Computed values

Compound  System  Functional  Remark  O 1s binding energy shift without final-state effects, relative to the O average in the defect-free film [eV]  Initial-state O 1s core-level binding energy shift relative to the same atom in the defect-free structure [eV]
a-InGaZnO₄ (low density, 4.75 g/cc)  O atom (bonded to 2 Ga and 1 Zn; 3.04 Å from the defect) at an O vacancy (charge 0; the missing O was bonded to 2 In and 1 Ga; nearest metals In at 1.5 Å, Ga at 1.9 Å, Zn at 3.0 Å, In at 3.1 Å and Ga at 3.4 Å)  r²SCAN  not checked against measurements; a learned potential made the glass; includes a lasting rearrangement of the glass; with the core hole its sign may differ  -0.11  -0.25
amorphous 1:3:2 indium-gallium-zinc oxide  O atom (bonded to 1 Ga and 2 Zn; to 1 In, 1 Ga and 1 Zn without the defect; 2.84 Å from the defect) at interstitial H (charge +1; as a hydroxyl; nearest metals Ga at 2.3 Å, Zn at 2.7 Å, In at 2.7 Å, Ga at 2.9 Å and In at 2.9 Å)  r²SCAN  not checked against measurements; a learned potential made the glass; without the cell's charged background, about 0.2 eV higher per unit of positive charge; with the core hole its sign may differ  0.03  0.16